Calculated properties

When CuGeO3 (copper germanate) (R3c, no. 161) is calculated with DFT-PBEsol, the density of states N(E) averaged over approximately E_F ± 0.2 eV is 0.424 states/eV per atom, the spin polarisation of the electronic states near the Fermi level is -94.30 % and the maximum local spin moment is 0.611 μ_B.